Within r²SCAN, an O atom (bonded to 4 In; 3.91 Å from the defect) at interstitial H (charge -1; as a hydroxyl; nearest metals Ga at 2.4 Å, In at 2.5 Å, In at 2.8 Å, In at 3.0 Å and In at 3.6 Å) in amorphous InGaZnO_x (In/Ga/Zn molar ratio 3/2/1) (remark: such values missed their lab check; a learned potential made the glass; it may ionize in a larger cell; metals trap two of the electrons, and in HSE06 such forms are almost never as stable as charge +1) is found to have a ¹⁷O quadrupolar coupling constant C_Q of -1.48 MHz and an EFG tensor asymmetry of 0.76. Within HSE06 on r2SCAN geometries, an O atom (bonded to 1 In and 3 Zn; 2.59 Å from the defect) at an O vacancy holding one H (charge -1; as H on metal; the missing O was bonded to 1 In, 1 Ga and 2 Zn; nearest metals Ga at 1.5 Å, Zn at 1.9 Å, In at 2.0 Å, Zn at 2.7 Å and Zn at 2.8 Å) in amorphous InGaZnO_x (In/Ga/Zn molar ratio 5/1/6) (remark: such values missed their lab check; a learned potential made the glass; it may ionize in a larger cell; metals trap two of the electrons, and in HSE06 such forms are almost never as stable as charge +1) is found to have a ¹⁷O quadrupolar coupling constant C_Q of 3.54 MHz. An O atom (bonded to 2 In and 2 Zn; 3.51 Å from the defect) at an O vacancy (charge 0; the missing O was bonded to 4 In; nearest metals In at 1.4 Å, In at 2.0 Å, In at 2.4 Å, In at 2.5 Å and Zn at 3.3 Å) in a-In-Zn-O (cation ratio In:Zn = 1:1) was studied in r²SCAN (remark: such values missed their lab check; a learned potential made the glass), where its ¹⁷O quadrupolar coupling constant C_Q equals 2.04 MHz and its EFG tensor asymmetry equals 0.83. Within LAK on r2SCAN geometries, an O atom (bonded to 1 In and 2 Ga; 3.69 Å from the defect) at interstitial H (charge -1; as a hydroxyl; nearest metals Ga at 2.2 Å, Ga at 2.3 Å, In at 2.7 Å, Ga at 3.3 Å and Ga at 3.6 Å) in a-In-Ga-O (cation ratio In:Ga = 1:5) (remark: such values missed their lab check; a learned potential made the glass; the structure isn't a minimum in HSE06; it may ionize in a larger cell; metals trap two of the electrons, and in HSE06 such forms are almost never as stable as charge +1) is found to have a ¹⁷O quadrupolar coupling constant C_Q of 3.93 MHz.